Calculated properties

a-InGaZnO4 (cooling rate 270 K/ps), metal with a share of the trapped electrons at an O vacancy holding one H (charge -1; with two electrons trapped on metals) by HSE06 on r2SCAN geometries (remark: such values missed their lab check; a learned potential made the glass; most sites may ionize in a larger cell; most sites include a lasting rearrangement of the glass; most sites are probably less stable than at charge +1) → size of the quadrupole coupling C_Q of ⁶⁷Zn (mean over 11 sites where that is Zn) 23.4 MHz, size of the quadrupole coupling C_Q of ⁶⁷Zn (lowest of 11 sites where that is Zn) 15.0 MHz, size of the quadrupole coupling C_Q of ⁶⁷Zn (highest of 11 sites where that is Zn) 44.3 MHz, scatter (1σ) of the size of the quadrupole coupling C_Q of ⁶⁷Zn (over 11 sites where that is Zn) 9.2 MHz
amorphous In-Ga-Zn oxide (In:Ga:Zn = 2:1:3), metal with a share of the trapped electrons at an O vacancy holding one H (charge -1; with two electrons trapped on metals) by r2SCAN meta-GGA (remark: such values missed their lab check; a learned potential made the glass; most sites may ionize in a larger cell; some sites aren't minima in HSE06; some sites include a lasting rearrangement of the glass; most sites are probably less stable than at charge +1) → size of the quadrupole coupling C_Q of ⁶⁷Zn (mean over 10 sites where that is Zn) 21.7 MHz, size of the quadrupole coupling C_Q of ⁶⁷Zn (lowest of 10 sites where that is Zn) 12.2 MHz, size of the quadrupole coupling C_Q of ⁶⁷Zn (highest of 10 sites where that is Zn) 38.2 MHz, scatter (1σ) of the size of the quadrupole coupling C_Q of ⁶⁷Zn (over 10 sites where that is Zn) 8.3 MHz
amorphous indium gallium zinc oxide with an atomic ratio of In:Ga:Zn = 3:1:1, nearest metal to an H on metal at interstitial H (charge -1) by r2SCAN meta-GGA (remark: such values missed their lab check; a learned potential made the glass; some sites include a lasting rearrangement of the glass; most sites probably have a lower form) → size of the quadrupole coupling C_Q of ⁶⁷Zn (mean over 11 sites where that is Zn) 16.3 MHz, size of the quadrupole coupling C_Q of ⁶⁷Zn (lowest of 11 sites where that is Zn) 9.6 MHz, size of the quadrupole coupling C_Q of ⁶⁷Zn (highest of 11 sites where that is Zn) 23.7 MHz, scatter (1σ) of the size of the quadrupole coupling C_Q of ⁶⁷Zn (over 11 sites where that is Zn) 4.9 MHz, size of the quadrupole coupling C_Q of ⁶⁷Zn (mean over the 7 sites where it's bonded to 3 O and 1 H) 15.8 MHz, size of the quadrupole coupling C_Q of ⁶⁷Zn (mean over the 4 sites where it's bonded to 4 O and 1 H) 17.3 MHz